| Crystal | Symmetry | Functional | Calculated band-gap energy [eV] | lab value |
|---|---|---|---|---|
| orthorhombic indium oxide | Pbcn, No. 60 | HSE06 | 2.5 | In2O3 (Ia-3): band gap = 2.8 eV (indirect) |
| orthorhombic Sr2Mn2O5 | Pbam, No. 55 | HSE06 | 3.1 | - |
| tetragonal V6MoMn | P4/mmm, No. 123 | r²SCAN | 0.0 | - |
| tetragonal Ba2RuO5 | I4mm, No. 107 | r²SCAN | 0.6 | - |